Computed values

U3Ir3Sb4 [I-43d] by DFT (r2SCAN) -> volume per atom 22.7 A^3/atom
(100) NaSi3BO8 surface [P-1] by band alignment in G0W0 (on r2SCAN's bands) -> G0W0 ionization potential of the most stable surface 9.99 eV, G0W0 electron affinity 0.88 eV
CuSeO4 [P-1] by r2SCAN+U+rVV10 -> lowest zone-centre optical mode frequency 40 cm⁻¹
(001) LiRhGeO4 surface [P4122] by DFT (r2SCAN) -> r2SCAN energy change on adsorption of CH4 without dissociation -0.39 eV
calcium nitride Ca3N2 [Pbcn], neutral vacancy on the nitrogen sublattice, N-rich growth conditions by DFT (r2SCAN) -> ΔE_f 3.08 eV
silver zirconium telluride AgZr3Te6 [P-31m] by DFT (r2SCAN) -> net magnetic moment μ 0.00 Bohr magnetons per atom
Zr5Ge4 [P63/mcm] by DFT (r2SCAN) -> density 7.22 g cm⁻³, energy relative to the most stable decomposition products 36 meV per atom, cohesion energy 5.77 eV atom⁻¹, density of states at the Fermi energy 0.42 per eV per atom
cobalt aluminum oxide Co7AlO12 [R-3] by DFT (r2SCAN) -> elastic shear modulus 168 GPa, Young modulus 419 GPa
Cs2Cu2SnSe2S2 [C2/m] by r2SCAN+rVV10 -> net magnetic moment μ 0.00 Bohr magnetons per atom
GaGe2Te [P-3m1] by r2SCAN+rVV10 -> heat of formation -0.21 eV atom⁻¹
Ga4SbAs3 [P-43m] by r2SCAN+rVV10 -> density 5.42 g cm⁻³, energy relative to the most stable decomposition products 29 meV per atom, cohesion energy 3.37 eV atom⁻¹
Be2TeSe [I-42d] by DFT (r2SCAN) -> elastic shear modulus 49 GPa, Young modulus 119 GPa